We ran MGGAC on Ge2BiSbTe5 (Cm) (remark: doubtful: the gap is so narrow that the bands may be inverted) and found that its orientationally averaged effective hole mass (harmonic average) is 0.144 m0. When LiK3S2 (P-4m2) is calculated with r²SCAN, the orientationally averaged effective hole mass (harmonic average) is 3.261 m0. When Rb2KIrO6 (Fm-3m) is calculated with LDA (remark: doubtful), the orientationally averaged effective hole mass (harmonic average) is 3.517 m0. We ran rVV10 on H2Sb2ZrO6 (P-3m1) (remark: doubtful: it relaxed to a cell whose proportions differ from the given one's by over 8%) and found that its orientationally averaged effective hole mass (harmonic average) is 2.374 m0.